{"formula": "clean TiN(100) surface", "case": "inhibitor layer of 1-hexyne (bound by BuCCH → C6H9* + ½ H2), grafting density 0.6 molecules/nm², 1.78 nm² simulation cell", "xc": "r2SCAN+rVV10", "remark": "its electronic state is in doubt", "mean length of the C-Ti bonds to the surface [Å]": 2.10, "mean Bader charge of a molecule's largest adsorbed fragment [e]": -0.69, "change in the cell's dipole moment from the uninhibited surface (positive if its positive end points outward) [e Å]": -0.16}